Calculated properties

Crystal & Space group & Theory & Result \\
\hline
Gd₃O₄Cl & Cmcm & DFT-r2SCAN & energy above hull 8 meV/atom; cohesive energy 6.68 eV/atom; density 6.68 g/cm³ \\
SiSF2 & Pnna & r2SCAN+rVV10 & hole mass (along b) 1.3 m_e; hole mass (along a) 1.7 m_e; hole mass (along c) 16 m_e \\
Sc4Ni2CuZn & R-3m & DFT-r2SCAN & states at the Fermi level per eV per atom of its element (Sc 3d) 0.64; states at the Fermi level per eV per atom of its element (Ni 3d) 0.43; states at the Fermi level per eV per atom of its element (Cu 3d) 0.11; states at the Fermi level per eV per atom of its element (Zn 3d) 0.015 \\
Ir₂NbHfLa & I4̄m2 & DFT-r2SCAN & reflectance (450 nm) 44 %; reflectance (550 nm) 53 %; reflectance (633 nm) 53 %; reflectance (650 nm) 53 % \\